According to PBEsol, AlGaN₂ [Cm] has a highest Γ-point phonon frequency of the simulation cell of 703.2 1/cm.
According to HSE06@PBE, AlAs₂GaInP [Cc] has a calculated bandgap energy of 1.74 eV.
At the PET-OMat-S (machine-learned potential) level, AlN₅Sc₂Y₂ [R3m] shows a heat of formation of -1.63 eV/atom.
At the LDA level, a (101)-oriented film of As₂Ni₂Sr (thickness ≈ 8 Å, indices referred to the ordered cell, Ge substituted for the outermost As) shows a N(E) within ~0.2 eV of E_F of 0.450 states/eV per atom.
At the PBEsol level, an O dopant on a C site (OC) in CN₂Nb₃ [P-6m2] (1-in-4 replacement) shows a substitution energy E_sub of -3.95 eV.
At the PBE level, a C dopant on a N site (CN) in wurtzite InN (x_C = 12.5%) shows a cell length a of 3.586 Å, a c of 5.838 Å, an average of the 4 shortest interatomic distances from the doping site of 2.195 Å and a volume change per atom of 1.025 %.
According to r²SCAN+rVV10, a Sb dopant on a Mg site (SbMg) (next to 1 S and 3 Te) in Mg₃S₂Te [P3m1] (1-in-12 replacement) (remark: doubtful: it includes the strain energy of another functional's geometry) has a substitution energy E_sub of 3.88 eV.
At the PBEsol level, CdO (110) [F-43m] (film 5.4 angstroms in thickness) shows an E_surf of 0.84 J m-2. Experimentally, CdO (Fm-3m) has a mean surface energy of 0.5 J/m² (rough surface enthalpy from heat of dissolution of powder, heat of solution calorimetry).
According to PBEsol, HfO₄Ti (001) [P2₁] (film 15.1 angstroms in thickness) has a conduction band minimum below the vacuum level of 1.86 eV.
At the PBEsol+D3(BJ) level, a nanosheet of OSb₂Te₂ [C2/m] (2 ML) shows a hole eff. mass (directional harmonic avg.) of 0.444 m_e.
According to PBE+D3(BJ), a neutral S-site vacancy (VS) (next to 3 Ti) in NbS₄Ti [P-6m2] (24-atom cell, μ_i = μ_i(pure element)) has an energy of formation of 1.55 eV.
At the revPBE level, hexagonal Na₃Sb (0001) [P6₃/mmc] (film 14.2 angstroms in thickness) shows an ionization potential (IP) of 2.69 eV. Measurements on Na3Sb (P63/mmc) find an ionisation energy of 3.1 eV (film, photoelectric threshold energy, photoemission threshold).
At the PBE+D3(BJ) level, a neutral P-site vacancy (VP) in zinc-blende AlP [F-43m] (54 atoms per supercell) shows a largest local magnetic moment (spin contribution) of 0.183 μ_B.
At the PBEsol level, a neutral Ge-site vacancy (VGe) in GeSi₁₁ [P-4m2] (48 atoms per supercell) shows a net μ_spin per cell of 0.048 μ_B and a largest local magnetic moment (spin contribution) of 0.003 μ_B.
At the SCAN level, a Zr dopant on a Sr site (ZrSr) in Al₄Sr [I4/mmm] (1-in-5 replacement) (remark: doubtful: it includes the strain energy of another functional's geometry) shows a substitution energy E_sub of 2.05 eV.
According to PBEsol, Mg3STe2 [Immm] has a calculated bandgap energy of 0.36 eV.
According to LDA, a nanosheet of Ge₂Sb₄SeTe₇ [Cm] (1 monolayer) has a heat of formation of -0.06 eV/atom.
According to PBE, a neutral Li interstitial in SiGe [Pmma] (32-atom cell) has a calculated widest gap in the density of states around E_F of 0.252 eV and a calculated energy gap between occupied and unoccupied states of 0.000 eV. When Si0.5Ge0.5 (alloy, amorphous) is measured, the optical gap is 1.45 eV (film, hydrogenated a-Si,Ge:H, about 50 at.% Ge, glow discharge, Tauc plot).
At the PBE level, Ga₃InO₆ [Pc] shows a mean In–neighbor distance (6 nearest neighbors) of 2.214 Å and a mean Ga–neighbor distance (6 nearest neighbors) of 2.048 Å.
At the PBEsol level, a neutral Ag-on-Mo antisite (AgMo) (14-fold site) in AgMo₃ [P2/m] (24 atoms per supercell) shows a N(E) within ~0.4 eV of E_F of 0.757 states/eV per atom.
According to HSE06, T′-phase CuNd₂O₄ has a net magnetic moment μ of 0.95 μB/atom.
According to PBE, the (11-20) surface of GaAl2P3 [P3m1] (7.8 Å film) has a conduction band minimum below the vacuum level of 4.26 eV.
At the LDA level, CaF₈MgSr₂ [I4/mmm] shows a heat of formation of -4.13 eV/atom.
At the optB88-vdW level, a Mg dopant on a Tl site (MgTl) in Li₃Te₃Tl [Pm-3m] (1-in-8 replacement) (remark: doubtful) shows a N(E) within ~0.4 eV of E_F of 0.422 states/eV per atom.